Computed values

formula & space group & system & theory & remark & result \\
\hline
diamond cubic Si & Fd-3m & Pt on Si's site, net spin 0 μB at charge +2 and 1 μB at charge +1 & HISS + one-dimensional multiphonon theory with HSE06 coupling & such values missed their lab check badly, and real capture can be far faster & hole-capture cross section of the +1 charge state at 300 K, direct multiphonon process 5.5e-16 cm² \\
monoclinic InGaZnO4 & P2/m & N in an interstitial position, ordered cations, spin moment of 2 μB in the +1 charge state and 1 μB in the 0 charge state, with the +1 state in a metastable geometry & HISS + one-dimensional multiphonon theory with HSE06 coupling & one charge is never the lowest (negative U); other routes probably dominate; such values missed their lab check badly, and real capture can be far faster & direct NMP electron capture cross section, 300 K, charge state +1 9.8e-15 cm²; hole-capture cross section of the 0 charge state at 300 K, direct multiphonon process 7.1e-20 cm² \\
β-Si3N4 & - & P–H defect pair (P_Si–H_i), net spin moment: 1 μB for charge +1, 0 μB for charge 0 & DD-r2SCAN + one-dimensional multiphonon theory with HSE06 coupling & it has rearranged away from the named sites; one charge is never the lowest (negative U); such values missed their lab check badly, and real capture can be far faster & hole-capture cross section of the 0 charge state at 300 K, direct multiphonon process 9e-17 cm² \\
α-quartz SiO2 & - & As–vacancy defect pair (As_Si–V_O), total magnetization (μB): 0 for q = +1, 1 for q = 0, metastable minimum for q = 0 & r2SCAN + one-dimensional multiphonon theory with HSE06 coupling & one vibration describes it poorly; such values missed their lab check badly, and real capture can be far faster & hole-capture cross section of the 0 charge state at 300 K, direct multiphonon process 3.7e-20 cm² \\
monoclinic HfO2 & P21/c & C on O's site, on the O site with 3 Hf neighbours at a mean 2.08 Å, net spin 1 μB at charge +3 and 0 μB at charge +2 & DD-r2SCAN + one-dimensional multiphonon theory with HSE06 coupling & it has rearranged away from the named sites; one charge is never the lowest (negative U); the spin is unsure; other routes probably dominate; such values missed their lab check badly, and real capture can be far faster & direct NMP electron capture cross section, 300 K, charge state +3 6.2e-22 cm² \\
4H-SiC & - & Si vacancy, quasi-cubic Si site, spin moment 2 μB in charge state -2 and 1 μB in charge state -3 & DD-r2SCAN + one-dimensional multiphonon theory with HSE06 coupling & from an extrapolated curve; such values missed their lab check badly, and real capture can be far faster & direct NMP electron capture cross section, 300 K, charge state -2 5.9e-21 cm² \\
α-Al2O3 & - & P atom occupying an O lattice site, total magnetization (μB): 0 for q = +3, 1 for q = +2, metastable minimum for q = +3 & HISS + one-dimensional multiphonon theory with HSE06 coupling & it has rearranged away from the named sites; one charge is never the lowest (negative U); the repulsion is overstated; such values missed their lab check badly, and real capture can be far faster & hole-capture cross section of the +2 charge state at 300 K, direct multiphonon process 6.6e-23 cm² \\
wurtzite GaN & - & Ru in an interstitial position, net spin moment: 0 μB for charge +2, 1 μB for charge +1 & HISS + one-dimensional multiphonon theory with HSE06 coupling & one charge is never the lowest (negative U); from an extrapolated curve; other routes probably dominate; such values missed their lab check badly, and real capture can be far faster & direct NMP electron capture cross section, 300 K, charge state +2 2.3e-14 cm² \\
bixbyite In2O3 & Ia-3 & In vacancy, 6-fold O-coordinated In site, mean distance 2.19 Å, total magnetic moment 3 μB for q = +2 and 2 μB for q = +1 & r2SCAN + one-dimensional multiphonon theory with HSE06 coupling & the same atoms are lower as another defect; the spin is unsure; one charge would lose its carrier to a band; the host also self-traps holes; the repulsion is overstated; such values missed their lab check badly, and real capture can be far faster & hole-capture cross section of the +1 charge state at 300 K, direct multiphonon process 2.6e-23 cm² \\
zinc-blende Si0.5Ge0.5 & - & B–vacancy defect pair (B_Ge–V_Si), alloy with ordered site occupancy, spin-only moment 1 μ_B at charge state 0, 2 μ_B at charge state -1 & HSE06 + one-dimensional multiphonon theory & the spin is unsure; from an extrapolated curve; other routes probably dominate; such values missed their lab check badly, and real capture can be far faster & direct NMP electron capture cross section, 300 K, charge state 0 4.7e-21 cm²; direct NMP electron capture cross section, 450 K, charge state 0 3.1e-19 cm²; Cn (300 K, direct multiphonon capture, defect charge q = 0 before capture) 9.6e-14 cm³/s; thermal activation energy of σn near 300 K, electron capture at q = 0 0.31 eV \\